DFT results

With r²SCAN, we obtain for ordered inverse spinel MgGa2O4 (space group P4122) a low-frequency dielectric constant of 9.6. In the lab, MgGa2O4 (spinel, Fd-3m) shows a static permittivity of 9.3 (maximum value among ceramics).
Calculations on PuOBr (space group P4/nmm) with r2SCAN and PBEsol+U yield a low-frequency dielectric constant of 24.9.
With PBEsol+U, we obtain for NaEuAsS4 (space group Ama2) a low-frequency dielectric constant of 10.4.
Calculations on Ba2La3Si3O12F (space group P63/m) with r²SCAN yield a low-frequency dielectric constant of 12.8.
Calculations on Al2Se3 (space group Cc) with r2SCAN and r2SCAN+rVV10 yield a low-frequency dielectric constant of 8.1.
With r2SCAN and r2SCAN+rVV10, we obtain for Ag3TaS4 (space group P-43m) a low-frequency dielectric constant of 4.9.
With r²SCAN, we obtain for Zn3BeO4 (space group I-42m) a low-frequency dielectric constant of 8.7.
Calculations on TlAlMo2O8 (space group P-3m1) with r²SCAN (remark: has imaginary modes) yield a low-frequency dielectric constant of 9.3.
With r2SCAN and r2SCAN+rVV10, we obtain for CsHoSiS4 (space group P212121) a low-frequency dielectric constant of 8.9.
Calculations on ordered Mg0.25Cd0.75O (space group P-43m) with r²SCAN yield a low-frequency dielectric constant of 9.4.
Calculations on FeSiP3O11 (space group R-3c) with r2SCAN+U and HSE06 yield a low-frequency dielectric constant of 6.3.
With r2SCAN and r2SCAN+rVV10, we obtain for Ba4O3 (space group P-43m) a low-frequency dielectric constant of 21.6.
With r2SCAN and HSE06, we obtain for Sc6IrO12 (space group R-3) a low-frequency dielectric constant of 24.3.
Calculations on SrMgCoF6 (space group P-31c) with r2SCAN+U and HSE06 yield a low-frequency dielectric constant of 6.2.
With r2SCAN and r2SCAN+rVV10, we obtain for Cs2PdBi2 (space group Cmcm) a low-frequency dielectric constant of 13.6.
With r²SCAN, we obtain for Sn2OF5 (space group C2/m) a low-frequency dielectric constant of 13.5.
With r2SCAN+U and HSE06, we obtain for FeSn(BO3)2 (space group P-1) a low-frequency dielectric constant of 8.5.
Calculations on Ca2AsI (space group R-3m) with r2SCAN and r2SCAN+rVV10 yield a low-frequency dielectric constant of 11.2.
With r²SCAN, we obtain for ScNbO4 (space group C2/c) a low-frequency dielectric constant of 28.5.
With r2SCAN and r2SCAN+rVV10, we obtain for C5H12CdCl3N (space group Cc) a low-frequency dielectric constant of 4.7.
With r²SCAN, we obtain for NaSO2 (space group P2/c) a low-frequency dielectric constant of 6.1.
With r²SCAN, we obtain for Dy2Se3 (space group Pnma) a low-frequency dielectric constant of 18.2.
Calculations on MnHfO3 (space group R-3) with r2SCAN+U and HSE06 yield a low-frequency dielectric constant of 16.5.
Calculations on SrMgSF2 (space group P4mm) with r²SCAN yield a low-frequency dielectric constant of 7.5.